DFT results

[DFT (r2SCAN)] Pt diffusion along the coincidence interface of Cu(111) with N-terminated WC-type TaN(0001), 4:3 lattice match, 30° rotation, strains of -0.6% and -0.6% in TaN (remark: this method missed its lab check; an idealized interface): energy of the substitutional Pt above the most stable state of Pt there = 0.00 eV, energy of the pair of substitutional Pt and a vacancy on Cu sites above the most stable state of Pt there = 0.39 eV
[DFT (r2SCAN)] Pt diffusion in bulk Ru (remark: this method missed its lab check): energy of the substitutional Pt above the most stable state of Pt there = 0.00 eV, energy of the pair of substitutional Pt and a vacancy on Ru sites above the most stable state of Pt there = 2.60 eV